MACE-MPA-0 (machine-learned potential) run on Hf2PtNiSi2 (P21/m) finished: heat of formation = -1.0 eV per atom